When a neutral Ru antisite on the Mo site in Mo2RuCo (P4/mmm, #123) (periodic cell with 32 atoms) is calculated with PBEsol, the mean outward shift of the defect site's first shell of neighbours is -0.025 Å and the largest shift of a host atom is 0.053 Å.
When a neutral Ge antisite on the C site (next to 4 Si) in GeSiC2 (P3m1, #156) (periodic cell with 32 atoms) is calculated with PBEsol, the mean outward shift of the defect site's first shell of neighbours is 0.235 Å and the largest shift of a host atom is 0.311 Å.
We ran r2SCAN on a neutral missing Zr atom in HfZrTi2N2 (Cmmm, #65) (periodic cell with 24 atoms) and found that its mean outward shift of the defect site's first shell of neighbours is 0.033 Å and its largest shift of a host atom is 0.093 Å.
We ran PBE on a neutral S vacancy in Ga2S2Te (I41md) (30-atom cell) and found that its mean outward shift of the defect site's first shell of neighbours is 0.047 Å and its largest shift of a host atom is 1.023 Å.
When a neutral Cd vacancy in zinc-blende CdTe (F-43m) (32-atom cell) is calculated with PBE, the mean outward shift of the defect site's first shell of neighbours is -0.227 Å and the largest shift of a host atom is 0.227 Å.
When a neutral missing Mg atom (6-fold site) in Li2Mg3As2Se (P4/mmm, #123) (periodic cell with 32 atoms) is calculated with PBEsol, the mean outward shift of the defect site's first shell of neighbours is 0.135 Å and the largest shift of a host atom is 0.300 Å.
When a neutral missing O atom in RhO2 (P4_2/mnm, #136) (periodic cell with 24 atoms) is calculated with r2SCAN, the mean outward shift of the defect site's first shell of neighbours is -0.056 Å and the largest shift of a host atom is 0.066 Å.
When a neutral Ta antisite on the Mo site (site 2 of 2) in TaMo2ReS8 (Pmm2, #25) (periodic cell with 24 atoms) is calculated with r2SCAN+D3(BJ), the mean outward shift of the defect site's first shell of neighbours is 0.022 Å and the largest shift of a host atom is 0.029 Å.
When a neutral missing C atom in SiC (I-4m2, #119) (+1% biaxial strain in the (001) plane, 32-atom supercell) is calculated with PBE, the mean outward shift of the defect site's first shell of neighbours is -0.012 Å and the largest shift of a host atom is 0.084 Å.
When a neutral Zr vacancy in rock-salt ZrN (Fm-3m) (32-atom cell) is calculated with r2SCAN, the mean outward shift of the defect site's first shell of neighbours is 0.072 Å and the largest shift of a host atom is 0.072 Å.
When a neutral missing Te atom (site 2 of 2) in WMoS3Te (P3m1, #156) (periodic cell with 36 atoms) is calculated with PBE+D3(BJ), the mean outward shift of the defect site's first shell of neighbours is -0.074 Å and the largest shift of a host atom is 0.095 Å.
We ran PBEsol on a neutral missing Al atom in Pt5AlP (P4/mmm, #123) (periodic cell with 28 atoms) and found that its mean outward shift of the defect site's first shell of neighbours is -0.009 Å and its largest shift of a host atom is 0.022 Å.
When a neutral missing In atom in InAl3N4 (P3m1, #156) (periodic cell with 32 atoms) is calculated with PBEsol, the mean outward shift of the defect site's first shell of neighbours is 0.064 Å and the largest shift of a host atom is 0.193 Å.
We ran PBEsol on a neutral Sb antisite on the In site (site 1 of 6) in In6P4SbAs (Pm, #6) (periodic cell with 24 atoms) and found that its mean outward shift of the defect site's first shell of neighbours is 0.090 Å and its largest shift of a host atom is 0.120 Å.
When a neutral Ru-on-Mo antisite in MoRuP (P31m) (27-atom cell) is calculated with PBE, the mean outward shift of the defect site's first shell of neighbours is 0.002 Å and the largest shift of a host atom is 0.038 Å.
When a neutral Ge vacancy (site 3 of 7) in SiGe7 (P3m1) (72-atom cell) is calculated with PBEsol, the mean outward shift of the defect site's first shell of neighbours is -0.387 Å and the largest shift of a host atom is 0.402 Å.